Calculated properties

Task: estimate the r²SCAN+rVV10 result for YSnVS5 (space group P21).
Answer: magnetization M 0.0 Bohr magnetons per atom

Q: What does r²SCAN give for ScW₂Ge (space group I4₁/amd, #141)?
A: The magnetization M is 0.0 Bohr magnetons per atom.

Q: What does r²SCAN+rVV10 give for Te2Se2O3 (space group C2)?
A: The magnetization M is 0.0 Bohr magnetons per atom.

Task: estimate the r²SCAN result for RhSi₃ (space group Cmce, #64).
Answer: magnetization M 0.0 Bohr magnetons per atom

Q: What does r²SCAN give for Rb4NaGeO3(NH)(NH2) (space group C2/c)?
A: The magnetization M is 0.0 Bohr magnetons per atom.

Q: What does r²SCAN give for Mo₂Mn₄Zn₅Al₂B₂ (space group Cmmm, #65)?
A: The magnetization M is 0.0 Bohr magnetons per atom.

Q: What does r²SCAN give for BaPt₃Zn₂P₂ (space group P3̄m1, #164)?
A: The magnetization M is 0.0 Bohr magnetons per atom.

Task: estimate the r²SCAN result for ZrTi2 (space group P6/mmm).
Answer: magnetization M 0.0 Bohr magnetons per atom